HSE predicts that Cs₃KTc₂O₈ (C2/m, monoclinic) has a computed lowest direct bandgap of 1.56 eV. r²SCAN gives Ca₂CuGe₃ (P6/mmm, hexagonal) a heat of formation of -0.58 eV per atom.